{"formula": "GaZn2Ba3", "sg": "C2/c", "xc": "DFT (r2SCAN)", "Bader partial charge averaged over Ba sites [e]": 1.00, "Bader partial charge averaged over Zn sites [e]": -0.92, "Bader partial charge averaged over Ga sites [e]": -1.17}
{"formula": "Sc4InC2Bi", "sg": "P-6m2", "xc": "DFT (r2SCAN)", "Bader partial charge averaged over Sc sites [e]": 1.64, "Bader partial charge averaged over In sites [e]": -1.11, "Bader partial charge averaged over C sites [e]": -2.26, "Bader partial charge averaged over Bi sites [e]": -0.91}
{"formula": "KTl2TaCl8", "sg": "P-1", "xc": "r2SCAN+rVV10", "Bader partial charge averaged over K sites [e]": 0.88, "Bader partial charge averaged over Tl sites [e]": 0.74, "Bader partial charge averaged over Ta sites [e]": 2.60, "Bader partial charge averaged over Cl sites [e]": -0.62}
{"formula": "CuPd4", "sg": "I4/mmm", "xc": "DFT (r2SCAN)", "Bader partial charge averaged over Pd sites [e]": -0.07, "Bader partial charge averaged over Cu sites [e]": 0.26}
{"formula": "C13H13NO2", "sg": "P-1", "xc": "r2SCAN+rVV10", "Bader partial charge averaged over C sites [e]": 0.24, "Bader partial charge averaged over H sites [e]": 0.04, "Bader partial charge averaged over O sites [e]": -1.20, "Bader partial charge averaged over N sites [e]": -1.28}
{"formula": "C7H3NO6U", "sg": "P212121", "xc": "r2SCAN+rVV10", "Bader partial charge averaged over U sites [e]": 3.09, "Bader partial charge averaged over C sites [e]": 0.66, "Bader partial charge averaged over O sites [e]": -1.13, "Bader partial charge averaged over N sites [e]": -1.33, "Bader partial charge averaged over H sites [e]": 0.12}
{"formula": "HfGeTe", "sg": "P4/nmm", "xc": "DFT (r2SCAN)", "Bader partial charge averaged over Hf sites [e]": 1.67, "Bader partial charge averaged over Ge sites [e]": -0.68, "Bader partial charge averaged over Te sites [e]": -0.98}
{"formula": "Ba2CrSe4", "sg": "Pnma", "xc": "r2SCAN+rVV10", "Bader partial charge averaged over Ba sites [e]": 1.48, "Bader partial charge averaged over Cr sites [e]": 1.17, "Bader partial charge averaged over Se sites [e]": -1.03}
{"formula": "IrY3C4", "sg": "C2/m", "xc": "DFT (r2SCAN)", "Bader partial charge averaged over Y sites [e]": 1.74, "Bader partial charge averaged over Ir sites [e]": -0.83, "Bader partial charge averaged over C sites [e]": -1.10}
{"formula": "ThTe2Cl2", "sg": "C2/m", "xc": "r2SCAN+rVV10", "Bader partial charge averaged over Th sites [e]": 2.30, "Bader partial charge averaged over Te sites [e]": -0.45, "Bader partial charge averaged over Cl sites [e]": -0.70}
{"formula": "NiCo5Mn6", "sg": "Immm", "xc": "DFT (r2SCAN)", "Bader partial charge averaged over Mn sites [e]": 0.50, "Bader partial charge averaged over Co sites [e]": -0.48, "Bader partial charge averaged over Ni sites [e]": -0.58}
{"formula": "C14H8Cl2F4Hg2O2", "sg": "Cc", "xc": "r2SCAN+rVV10", "Bader partial charge averaged over Hg sites [e]": 0.74, "Bader partial charge averaged over H sites [e]": 0.07, "Bader partial charge averaged over C sites [e]": 0.29, "Bader partial charge averaged over O sites [e]": -1.19, "Bader partial charge averaged over Cl sites [e]": -0.52, "Bader partial charge averaged over F sites [e]": -0.68}